First-principles data

## 4H-silicon carbide (space group P63mc), complex formed by germanium replacing silicon and beryllium replacing silicon (Ge_Si–Be_Si), 4H polytype, charge -1, spin 1/2, on the hexagonal site of Si and the hexagonal site of Si, about C1 symmetry, nucleus: C with 4 Si at 1.89 to 1.90 Å, 2.96 Å from the atom with the most spin
r²SCAN on HSE06 geometries results
N↑ − N↓ in the atom's Voronoi cell: 0.068 electrons

## baddeleyite-type hafnia, complex formed by an interstitial copper atom and calcium replacing hafnium (Cu_i–Ca_Hf), charge +2, spin 1/2, about C1 symmetry, nucleus: Hf with 7 O at 2.07 to 2.18 Å, 2.07 Å from the atom with the most spin
HSE06 hybrid DFT results
N↑ − N↓ in the atom's Voronoi cell: -0.019 electrons
N_s↑ − N_s↓ in the atom's PAW sphere: -0.001 electrons
p-orbital spin population in the atom's PAW sphere: -0.001 electrons
d-projected spin magnetization within the atom's PAW sphere: -0.019 electrons

## Si (silicon), complex formed by a silicon self-interstitial and bismuth at a substitutional site (Si_i–Bi_Si), charge 0, spin 1/2, about Cs symmetry, nucleus: Si with 4 Si at 2.29 to 2.45 Å and 1 Bi at 3.06 Å, part of the defect, 3.06 Å from the atom with the most spin
DD-PBE0 on HSE06 geometries results
N↑ − N↓ in the atom's Voronoi cell: 0.054 electrons